Simulation summary

| Formula | Space group | Case | Method | Result | experimental value |
|---|---|---|---|---|---|
| shandite Rh$_{3}$Sn$_{2}$S$_{2}$ | R$\bar{3}$m, rhombohedral | - | r2SCAN meta-GGA | formation energy from the elements -0.55 eV/atom | - |
| LuPd2CdSb2 | P-4m2 | - | anisotropic Eliashberg theory in PBEsol | anisotropic Eliashberg T$_{c}$ 0.0 K | - |
| Li2V8Au3H7 | I-4m2 | - | GGA-PBEsol | min ω$_{opt}$(Γ) 38 1/cm; maximum zone-center phonon frequency without the nonanalytic correction 1572 1/cm; frequency ω for in-phase motion of hydrogen and its periodic copies 1384 1/cm | - |
| CuAlBr$_{4}$ (copper(I) tetrabromoaluminate) | P$\bar{4}$2c, tetragonal | - | r2SCAN+rVV10 | electric field gradient V$_{zz}$ at the Br site 25.57 10²¹ V/m²; Br quadrupolar asymmetry parameter η$_{Q}$ 0.81; ν$_{NQR}$(⁷⁹Br) 105.5 MHz; C$_{Q}$(⁷⁹Br) 190.9 MHz | - |
| La4H9 | P4/mmm | - | r2SCAN+rVV10, from the Fermi surface | ⟨ω$_{p}$⟩ 2.80 eV | - |
| NaSrAu$_{4}$ | Imm2, orthorhombic | - | PBEsol with the coupling to phonons | Sommerfeld coefficient 4.84 mJ/(mol K²) | - |
| YCuZnP$_{2}$ | P2/m, monoclinic | - | r2SCAN meta-GGA | volume 17.6 Å3/atom | - |
| SbOCl (antimony oxychloride) | Pnma, orthorhombic | - | r2SCAN+rVV10 | volumetric mass density 4.31 g/cm³; E$_{compound}$ − E$_{competing}$ phases 30 meV/atom; cohesive energy 3.63 eV/atom | SbOCl (P21/c): density 4.31 g/cm³ |
| LaZn11 | I41/amd | - | r2SCAN meta-GGA | maximum zone-center phonon frequency without the nonanalytic correction 226 1/cm; lowest optical phonon frequency 60 1/cm; frequency ω for in-phase motion of lanthanum and its periodic copies 109 1/cm | - |
| TiCoB | P$\bar{6}$2m, hexagonal | - | r2SCAN meta-GGA | formation energy from the elements -0.68 eV/atom | - |
| NaIrB | P4/nmm | - | r2SCAN meta-GGA | formation energy from the elements -0.27 eV/atom | - |
| K$_{2}$CuSb | Cmcm, orthorhombic | - | r2SCAN meta-GGA | optical dielectric constant 6.26 | - |
| CsGaCl$_{4}$ (cesium tetrachlorogallate) | I4$_{1}$/a, tetragonal | gap: HSE06, wavelength: 589, thickness: 500 | r2SCAN+rVV10 with independent particles and HSE06's gap | difference in optical absorption threshold between polarizations 0.25 eV; linear absorption coefficient at a wavelength of 589 nm 0.00 per μm; independent-particle electronic dielectric constant 2.64; V$_{d}$ 47.4 | - |
| MgCdSn2P4 | P2221 | - | r2SCAN with independent particles and r2SCAN's gap | independent-particle electronic dielectric constant 9.64; difference in optical absorption threshold between polarizations 0.11 eV | - |
| LiBeF$_{3}$ (lithium trifluoroberyllate) | R3c, rhombohedral | - | r2SCAN+rVV10 | formation energy from the elements -3.36 eV/atom | LiBeF3 (phase not stated): formation enthalpy -394.8 kcal/mol (298 K) |
| Tl$_{3}$NbTe$_{4}$ | I$\bar{4}$3m, cubic | - | r2SCAN+rVV10 | net spin moment 0.00 μB/atom | - |
| Li$_{2}$ZnMo$_{2}$N$_{4}$ | P$\bar{3}$m1, trigonal | - | r2SCAN meta-GGA | net spin moment 0.00 μB/atom | - |
| K$_{2}$S (potassium sulfide) | Fm$\bar{3}$m, cubic | - | HSE06 hybrid DFT | net spin moment 0.00 μB/atom | - |
| KCuAu$_{2}$S$_{2}$ | P2$_{1}$/m, monoclinic | - | r2SCAN meta-GGA | static dielectric constant κ 9.7 | - |
| La$_{2}$O$_{2}$Se (lanthanum oxyselenide) | I4/mmm, tetragonal | temperature: 300 | Boltzmann equation in PET-MAD (on a structure that the potential relaxed and DFT didn't) | MLIP-BTE ⟨κ$_{lat}$⟩ at 300 K 8.70 W/m-K; largest principal value of the lattice thermal conductivity tensor at 300 K (machine learning interatomic potential, phonon BTE) 11.20 W/m-K; LTC in the most thermally resistive direction at 300 K from the phonon Boltzmann equation with MLIP force constants 3.70 W/m-K; max-to-min anisotropy ratio of the phonon thermal conductivity at 300 K from BTE calculations with a machine-learned force field 3.03; direction-averaged LTC in the isotopically pure limit at 300 K (MLP-based phonon BTE) 8.80 W/m-K; average phonon linewidth-to-frequency ratio at 300 K from the Boltzmann transport equation with a machine-learned interatomic potential 1.5 % | - |
| RbTi2(PO4)3 | R-3c | - | HSE06 hybrid DFT | theoretical energy gap 4.51 eV | - |
| CsCd$_{4}$Sb$_{2}$I$_{3}$ | P$\bar{4}$m2, tetragonal | - | HSE06 hybrid DFT | theoretical energy gap 1.61 eV | - |
| La$_{3}$Si$_{6}$N$_{11}$ | P4bm, tetragonal | - | r2SCAN meta-GGA | effective mass of electrons 2.61 m_0 | - |
| RbAu | P212121 | - | r2SCAN meta-GGA | formation energy from the elements -0.31 eV/atom | - |
| Zr4Ni4Pb3Bi | I-42m | - | r2SCAN meta-GGA | net spin moment 0.00 μB/atom | - |
| Cu$_{3}$TeS$_{3}$Br | R3m, rhombohedral | - | HSE06 hybrid DFT | net spin moment 0.00 μB/atom | - |
| AgAlSe$_{2}$ (silver aluminum selenide) | P$\bar{4}$m2, tetragonal | - | r2SCAN, with polar phonons by Feynman's polaron | effective mass of the large electron polaron 0.173 m_0; phonon-renormalized hole mass (Fröhlich polaron) 1.139 m_0 | - |
| BiCdO$_{3}$ | R3, rhombohedral | - | vdW-DF3-opt2 | stabilisation energy of the polar phase relative to the non-polar reference 27.0 meV/atom; energy barrier for polarization reversal 37.4 meV/atom | - |
| Tl$_{2}$CoFeO$_{6}$ | R3, rhombohedral | transition: Curie | r2SCAN+U fit to orders, Monte Carlo | Curie temperature from energy mapping 142 K | - |
| GaAlO$_{3}$ | Pnma, orthorhombic | - | r2SCAN meta-GGA | volume 8.8 Å3/atom | - |
| Li2PO2N | Cmc21 | - | r2SCAN meta-GGA | effective mass of electrons 0.60 m_0 | - |
| ThP | Fm-3m | - | r2SCAN meta-GGA | unscreened plasma frequency ω$_{p}$ from the r²SCAN functional 5.66 eV; line resistivity at 8 nm linewidth and 300 K (square cross-section, r2SCAN) 23.6 uOhm cm; ρ$_{ph}$(77 K) from Ziman's formula with r2SCAN 2.32 uOhm cm; phonon-limited (1/ρ)(dρ/dT) at T = 300 K from r2SCAN 0.36 % per K; Drude scattering time τ at 300 K 10.9 fs; r2SCAN electrical resistivity anisotropy ratio (max/min) 1 | - |